DFT results

At the SOGGA level, barium trisulfide (space group Aea2) (remark: without LO-TO splitting) shows a maximum zone-center phonon frequency (no LO-TO splitting) of 477 cm⁻¹.